Calculated properties

With DFT-PBE, we obtain for LuKTe$_{2}$ [R$\bar{3}$m, #166] a density of 5.56 g/cm3, an energy relative to competing phases of -125 meV per atom and an atomization energy per atom of 3.80 eV atom⁻¹.
With DFT (r2SCAN), we obtain for Ba4CoNbO8 [Cmmm] a density of 6.21 g/cm3, an energy relative to competing phases of -18 meV per atom and an atomization energy per atom of 5.78 eV atom⁻¹.
Calculations on cubic perovskite CaCsF$_{3}$ [Pm$\bar{3}$m, #221] with DFT (r2SCAN) yield a density of 4.15 g/cm3, an energy relative to competing phases of -11 meV per atom and an atomization energy per atom of 4.82 eV atom⁻¹.
Calculations on AlZnNi$_{2}$ [P4/mmm, #123] with DFT (r2SCAN) yield a density of 7.47 g/cm3, an atomization energy per atom of 4.06 eV atom⁻¹ and a DOS(E$_{F}$) of 0.46 per eV per atom.